Task: estimate the r2SCAN result for WTaHfC (P-6m2).
Answer: ΔEf -0.2 eV per atom

Q: What does r2SCAN+rVV10 give for an isolated sheet of molybdenum diselenide (MoSe2)?
A: The electron affinity is 4.0 eV.